Computed values

When Li2Ca8O9 [P-3m1] is calculated with r2SCAN meta-GGA, the theoretical density is 3.24 g/cm³, the E_hull (compound itself excluded from the hull) is 5 meV atom⁻¹ and the atomization energy per atom is 5.41 eV per atom.
We ran r2SCAN meta-GGA on BaHf2N3 [P-3m1] and found that its theoretical density is 10.45 g/cm³, its E_hull (compound itself excluded from the hull) is 41 meV atom⁻¹, its atomization energy per atom is 6.54 eV per atom and its total density of states (TDOS) at EF is 0.19 per eV per atom.
We ran r2SCAN meta-GGA on Ta6O [C2/m] and found that its theoretical density is 16.06 g/cm³, its E_hull (compound itself excluded from the hull) is 9 meV atom⁻¹, its atomization energy per atom is 7.85 eV per atom and its total density of states (TDOS) at EF is 0.52 per eV per atom.
We ran r2SCAN meta-GGA on HfTa3Nb4 [Im-3m] and found that its theoretical density is 12.28 g/cm³, its E_hull (compound itself excluded from the hull) is 57 meV atom⁻¹, its atomization energy per atom is 6.94 eV per atom and its total density of states (TDOS) at EF is 1.45 per eV per atom.
We ran r2SCAN+U+rVV10 on NiAs2O6 [P-31m] and found that its theoretical density is 5.82 g/cm³ and its E_hull (compound itself excluded from the hull) is -70 meV atom⁻¹.
We ran r2SCAN+rVV10 on CaCuOI2 [C2/m] (spin polarization neglected) and found that its theoretical density is 4.90 g/cm³ and its atomization energy per atom is 3.65 eV per atom.
When Na3SbSeS3 [R3c] is calculated with r2SCAN+rVV10, the theoretical density is 3.22 g/cm³, the E_hull (compound itself excluded from the hull) is -1 meV atom⁻¹ and the atomization energy per atom is 3.19 eV per atom.
When Tm3S4 [Cmmm] is calculated with r2SCAN+rVV10, the theoretical density is 6.76 g/cm³, the E_hull (compound itself excluded from the hull) is 5 meV atom⁻¹ and the total density of states (TDOS) at EF is 0.21 per eV per atom.
When GeCl3 [R-3c] is calculated with r2SCAN+rVV10, the theoretical density is 3.19 g/cm³, the E_hull (compound itself excluded from the hull) is 253 meV atom⁻¹, the atomization energy per atom is 2.81 eV per atom and the total density of states (TDOS) at EF is 0.46 per eV per atom.
We ran r2SCAN+rVV10 on Bi4Se5S [P21/m] and found that its theoretical density is 7.49 g/cm³, its E_hull (compound itself excluded from the hull) is 13 meV atom⁻¹ and its atomization energy per atom is 3.11 eV per atom.
When Ta5Sb2As [I4/mcm] is calculated with r2SCAN+rVV10, the theoretical density is 14.20 g/cm³, the E_hull (compound itself excluded from the hull) is 226 meV atom⁻¹, the atomization energy per atom is 6.39 eV per atom and the total density of states (TDOS) at EF is 0.63 per eV per atom.
We ran r2SCAN meta-GGA on Ti3Al [P63/mmc] and found that its theoretical density is 4.28 g/cm³, its E_hull (compound itself excluded from the hull) is -41 meV atom⁻¹, its atomization energy per atom is 4.71 eV per atom and its total density of states (TDOS) at EF is 0.53 per eV per atom. In the lab, Ti3Al (P63/mmc) shows a density of 4.2 g/cm³.
We ran r2SCAN meta-GGA on LiBaIrF6 [P-31c] and found that its theoretical density is 5.37 g/cm³, its E_hull (compound itself excluded from the hull) is 72 meV atom⁻¹ and its atomization energy per atom is 4.58 eV per atom.
When BiZr3Te2 [P-62m] is calculated with r2SCAN meta-GGA, the theoretical density is 8.19 g/cm³, the E_hull (compound itself excluded from the hull) is 51 meV atom⁻¹, the atomization energy per atom is 4.78 eV per atom and the total density of states (TDOS) at EF is 0.67 per eV per atom.
When SrOsIrSi2 [I-4m2] is calculated with r2SCAN meta-GGA, the theoretical density is 9.68 g/cm³, the E_hull (compound itself excluded from the hull) is 10 meV atom⁻¹, the atomization energy per atom is 6.02 eV per atom and the total density of states (TDOS) at EF is 0.44 per eV per atom.
We ran r2SCAN meta-GGA on Ca3Ta4Nb2O12 [Cmm2] and found that its theoretical density is 7.72 g/cm³, its E_hull (compound itself excluded from the hull) is 28 meV atom⁻¹ and its atomization energy per atom is 6.96 eV per atom.
When BaBi2 [Cmcm] is calculated with DFT (PBEsol), the theoretical density is 8.71 g/cm³, the E_hull (compound itself excluded from the hull) is 18 meV atom⁻¹ and the total density of states (TDOS) at EF is 0.37 per eV per atom.
We ran r2SCAN meta-GGA on FeNi [I41/amd] and found that its theoretical density is 8.42 g/cm³, its E_hull (compound itself excluded from the hull) is 47 meV atom⁻¹ and its total density of states (TDOS) at EF is 0.82 per eV per atom. Measurements on FeNi (tetrataenite, P4/mmm) find a density of 8.275 g/cm³ (calculated from cell).
When Tb2ScNi6Al9 [P6/mmm] is calculated with r2SCAN meta-GGA, the theoretical density is 5.74 g/cm³, the E_hull (compound itself excluded from the hull) is 0 meV atom⁻¹ and the total density of states (TDOS) at EF is 0.46 per eV per atom.
When Co2Al2Ge [P-4c2] is calculated with r2SCAN+rVV10, the theoretical density is 6.28 g/cm³, the atomization energy per atom is 4.48 eV per atom and the total density of states (TDOS) at EF is 0.282 per eV per atom.
When Ag4Sn [I4/m] is calculated with r2SCAN+rVV10, the theoretical density is 10.10 g/cm³, the E_hull (compound itself excluded from the hull) is 11 meV atom⁻¹, the atomization energy per atom is 3.22 eV per atom and the total density of states (TDOS) at EF is 0.25 per eV per atom. When Ag4Sn (Mg type (hP2), P63/mmc) is measured, the density is 10 g/cm³.
When NaAlBiSb3 [Pnma] is calculated with r2SCAN+rVV10, the theoretical density is 5.59 g/cm³, the E_hull (compound itself excluded from the hull) is 17 meV atom⁻¹ and the atomization energy per atom is 2.85 eV per atom.
When Zr2PTe2 [R-3m] is calculated with r2SCAN+D4, the theoretical density is 6.12 g/cm³, the E_hull (compound itself excluded from the hull) is -22 meV atom⁻¹ and the total density of states (TDOS) at EF is 0.33 per eV per atom.
We ran DFT (PBEsol) on Rb20Ge5O4 [I222] and found that its theoretical density is 2.16 g/cm³ and its total density of states (TDOS) at EF is 0.53 per eV per atom.
When Mn3Sb [I4/mmm] is calculated with r2SCAN meta-GGA, the theoretical density is 7.41 g/cm³, the atomization energy per atom is 3.13 eV per atom and the total density of states (TDOS) at EF is 0.458 per eV per atom.
When Zn2PtO4 [Cmmm] is calculated with r2SCAN meta-GGA, the theoretical density is 8.13 g/cm³, the E_hull (compound itself excluded from the hull) is 86 meV atom⁻¹ and the atomization energy per atom is 4.00 eV per atom.
When Sr8Mg2NiPt [Imm2] is calculated with r2SCAN meta-GGA, the theoretical density is 3.73 g/cm³, the E_hull (compound itself excluded from the hull) is 72 meV atom⁻¹, the atomization energy per atom is 2.52 eV per atom and the total density of states (TDOS) at EF is 0.74 per eV per atom.
We ran r2SCAN meta-GGA on Li3Pt4Ge [Cmmm] and found that its theoretical density is 14.00 g/cm³, its E_hull (compound itself excluded from the hull) is 8 meV atom⁻¹, its atomization energy per atom is 4.56 eV per atom and its total density of states (TDOS) at EF is 0.13 per eV per atom.
When V4P7 [P-42m] is calculated with r2SCAN meta-GGA, the theoretical density is 4.74 g/cm³, the atomization energy per atom is 4.47 eV per atom and the total density of states (TDOS) at EF is 0.178 per eV per atom.
When TmAuTe2 [C2/m] is calculated with r2SCAN+rVV10, the theoretical density is 8.84 g/cm³.
We ran r2SCAN+U on Zn5Be4Fe3Si6O24 [P1] and found that its theoretical density is 4.21 g/cm³ and its E_hull (compound itself excluded from the hull) is 77 meV atom⁻¹.
We ran r2SCAN+U on Gd2CuTiO6 [P21/c] and found that its theoretical density is 7.47 g/cm³ and its E_hull (compound itself excluded from the hull) is 32 meV atom⁻¹.